DFT results

Q: What does r2SCAN+U give for A-site-ordered perovskite LaMn$_{3}$Cr$_{4}$O$_{12}$?
A: The atomic volume is 10.2 Å^3/atom.

Task: estimate the r²SCAN result for glaserite-type K$_{3}$Na(SeO$_{4}$)$_{2}$.
Answer: magnetic moment per atom 0.00 μ_B/atom